Cu2MnTe2 (space group P2/c) | r2SCAN+rVV10 | bulk modulus 67 GPa